Calculated properties

compound	symmetry	system	method	result
Sc2Mn4Ga3C3	C2/c	-	r2SCAN	scandium electric field gradient (Vzz) -1.14 ×10²¹ V/m²; (Vxx − Vyy)/Vzz at the Sc site 0.30; magnitude of CQ(Sc) 6.07 MHz; highest Sc NQR frequency 1.29 MHz
Ca11Mg9Zn4	Cmmm	-	r2SCAN	Ca 3d contribution to N(EF) in states per eV per Ca atom 0.93; Zn 3d contribution to N(EF) in states per eV per Zn atom 0.004
Ni5RhTe12	C2/m	-	r2SCAN+rVV10	resistivity–mean free path product along the worst axis 36.5 ×10⁻¹⁶ Ω m²
La3Ag3Bi4	I-43d	-	r2SCAN+rVV10	Bi 6s PDOS per atom integrated over occupied states 1.7; Bi 6s-band center vs. VBM (occupied states) -10.69 eV; Bi 6p PDOS per atom integrated over occupied states 3.7; Bi 6p-band center vs. VBM (occupied states) -2.04 eV
ZrPtSi	Pnma	-	r2SCAN	DOS(EF) (with SOC) 0.09 per eV per atom; SOC-corrected cohesive energy 6.35 eV per atom
La2Os2Ge2C	C2/m	-	r2SCAN	average QTAIM atomic volume of La 21.6 Å3; average QTAIM atomic volume of Os 21.4 Å3; average QTAIM atomic volume of Ge 20.2 Å3; average QTAIM atomic volume of C 12.0 Å3
Ca5Au2Sb5	C2/m	-	r2SCAN+rVV10	DOS(EF) (with SOC) 0.30 per eV per atom
Y2TiPt4Al3	P-4m2	-	r2SCAN	density of states at the Fermi energy 0.63 per eV per atom
SrGaOsO5	C2/c	-	r2SCAN	average spin moment ms per Os site including the moments it induces 2.51 μB
Sr2MnTaO6	C2/m	-	r2SCAN+U	largest local spin moment inside an integration sphere 3.31 μB
Rb3HgGe2Br9	P-3m1	-	r2SCAN+rVV10	average QTAIM atomic volume of Rb 31.7 Å3; average QTAIM atomic volume of Hg 20.6 Å3; average QTAIM atomic volume of Ge 16.2 Å3; average QTAIM atomic volume of Br 38.3 Å3
MgCo2Cl6	C2/m	-	r2SCAN+U+rVV10 shifted to the HSE06 gap	refractive index nc at 589 nm 1.76; refractive index n at 589 nm for polarisation normal to (100) 1.78; refractive index along the b axis at 589 nm 1.78
NbNi2B2	Cmc21	-	r2SCAN	closest B–B contact distance 1.80 angstrom; dNN(Ni–B) 2.04 angstrom; dNN(Nb–B) 2.48 angstrom
Y2MgAg4Al3	P-4m2	-	r2SCAN	real permittivity ε′ at 633 nm -7.8; imaginary permittivity ε″ at 633 nm 6.8
RbCrW2O8	P-3m1	-	HSE06	calculated Eg 4.68 eV
MgZrPdAu	F-43m	-	r2SCAN	R(450 nm) 39 %; R(550 nm) 43 %; R(633 nm) 48 %; R(650 nm) 50 %
MnFeRh4Ga2	P4/mmm	-	r2SCAN	real permittivity ε′ at 633 nm 6.3; imaginary permittivity ε″ at 633 nm 23
Ca3Cu7Ag2	R-3m	-	r2SCAN	average QTAIM atomic volume of Ca 13.7 Å3; average QTAIM atomic volume of Cu 17.5 Å3; average QTAIM atomic volume of Ag 19.9 Å3
NiRh6Zn	C2/m	-	r2SCAN	density of states at the Fermi energy 0.86 per eV per atom
Nb5ZnSn3	P63/mcm	119Sn nuclear gamma resonance (NGR) spectrum	r2SCAN	tin isomer shift referenced to SnO2 or CaSnO3 1.55 mm/s; Sn Mössbauer ΔEQ -0.74 mm/s; tin electric field gradient (Vzz) 8.04 ×10²¹ V/m²; (Vxx − Vyy)/Vzz at the Sn site 0.81
CsAsSe2	Pbca	-	r2SCAN+rVV10	m*_DOS (electrons) 2.3 m₀; NC (300 K) 9e+19 cm^-3; energy distance from the lowest conduction band to the next 0.00 eV; valence-band hole effective mass 0.98 m₀; hole density-of-states effective mass 0.99 m₀; hole effective density of states (Nv) at 300 K 2.5e+19 cm^-3
Cs3SbSe4	Pnma	-	r2SCAN+rVV10 shifted to the HSE06 gap	long-wavelength limit of the optical refractive index n∞ 2.11; optical permittivity ε_opt 4.46; index of refraction n for 589 nm light 2.27; zero-frequency electronic birefringence Δn(0) 0.045; optical birefringence at 589 nm 0.095; E_onset (direct absorption, α = 1/μm) 2.73 eV
Mg2PdGa	P21/m	-	r2SCAN	palladium electric field gradient (Vzz) 5.45 ×10²¹ V/m²; (Vxx − Vyy)/Vzz at the Pd site 0.55; magnitude of CQ(Pd) 87.0 MHz; highest Pd NQR frequency 24.8 MHz; gallium electric field gradient (Vzz) 6.40 ×10²¹ V/m²; (Vxx − Vyy)/Vzz at the Ga site 0.90
InGaSe3	C2/m	-	r2SCAN+rVV10	in-plane effective electron mass m*e,∥ 0.17 m₀; m*_DOS (electrons) 0.16 m₀; NC (300 K) 1.6e+18 cm^-3; energy distance from the lowest conduction band to the next 0.56 eV; valence-band hole effective mass 0.86 m₀; hole effective mass parallel to the layers 0.81 m₀
Zr2AlN	R-3m	-	r2SCAN	density of states at the Fermi energy 0.36 per eV per atom
ordered Cs1.5K0.5NpTe3	C2/m	237Np nuclear gamma resonance (NGR) spectrum	r2SCAN+rVV10	isomer shift (IS) at the Np site relative to NpAl2 5 mm/s
Mg8Pd2Si	C2/m	-	r2SCAN	Pd 4d contribution to N(EF) in states per eV per Pd atom 0.090; Si 3p contribution to N(EF) in states per eV per Si atom 0.36
Cu5FeO8	F-43m	-	r2SCAN+U	magnetization 0.25 T
Rb2Ni2CoS4	Fmmm	-	r2SCAN	calculated Eg^dir 0.77 eV
C13H11N3O	P-1	-	r2SCAN+rVV10	average QTAIM atomic volume of C 9.5 Å3; average QTAIM atomic volume of H 6.0 Å3; average QTAIM atomic volume of O 17.6 Å3; average QTAIM atomic volume of N 17.3 Å3
Ba2La3Se6	C2/m	-	r2SCAN+rVV10	atomic volume 34.0 A^3/atom
BaAg5Se4	Immm	-	r2SCAN+rVV10	modulus of elasticity in shear 14.1 GPa; elastic modulus (E) 38.8 GPa; Poisson's ratio (μ) 0.38; theoretical density 6.80 g/cm^3; K 51.5 GPa; universal anisotropy index A^U 0.96